Computed values

formula  case  theory  remark  distance from Ga to its nearest bonded N neighbour [Å]  maximum bond distance r_max(Ga–N) [Å]  substrate–adsorbate bond distance d(Ga–O) [Å]
pristine GaN (10-10) facet  surface Ga atom (bonded to 3 N, and to O of the adsorbate; level with the adsorbate-free surface's top heavy atom) beside intact adsorbed HCOOH, coverage = 1.01/nm2  r²SCAN+rVV10  at best metastable, as a reacted form is lower  1.92  1.98  1.86